DFT results

## 4H-SiC (P63mc), Cl–Ti complex (Cl_C–Ti_Si), 4H polytype, charge -1, spin 1, on the quasi-cubic site of C and the quasi-cubic site of Si, about Cs symmetry, nucleus: Si with 4 C at 1.81 to 1.91 Å, 3.17 Å from the atom with the most spin, mean of 4 alike
r2SCAN on HSE06 geometries results
remark: the isotropic part lacks core polarization
²⁹Si isotropic hyperfine coupling constant: -11.2 MHz
²⁹Si anisotropic hyperfine parameter b (with A∥ = a + 2b): -0.57 MHz

## diamond cubic Si (Fd-3m), S on Si's site next to interstitial N, charge 0, spin 1/2, about Cs symmetry, nucleus: Si with 4 Si at 2.36 to 2.37 Å, 5.91 Å from the atom with the most spin, mean of 2 alike
HSE06 hybrid DFT results
remark: the cell is far too small for this state; the isotropic part lacks core polarization
²⁹Si isotropic hyperfine coupling constant: -20.7 MHz
²⁹Si anisotropic hyperfine parameter b (with A∥ = a + 2b): -0.60 MHz